DFT results

underdense amorphous InGaZnO<sub>4</sub> of density 5.24 g/cm³, O atom (bonded to 3 In and 1 Zn; 3.42 Å from the defect) at an O vacancy holding two H (charge +2; as one H on metal and a hydroxyl; the missing O was bonded to 2 Ga and 1 Zn; nearest metals Ga at 1.8 Å, Zn at 2.0 Å, Ga at 2.7 Å, Zn at 3.1 Å and Zn at 3.6 Å) by r2SCAN (remark: such values missed their lab check; a learned potential made the glass) -> NQCC C_Q for ¹⁷O 2.28 MHz, electric-field-gradient (EFG) asymmetry η 0.43